DFT results

amorphous SiO2 with 4.1×10¹⁴ OH/cm², reaction O-H* + MoCp2H2 → O-MoH2(C5H5)* + CpH (MoCp2H2 = bis(cyclopentadienyl)dihydridomolybdenum), 1.45 nm² supercell by r²SCAN+rVV10 (remark: this method missed its lab check on barriers; one patch of a glass that a learned potential made; the reference surface relaxed to a lower form; the slab has a lower form) -> transition-state energy (relative to the separated reactants) 0.04 eV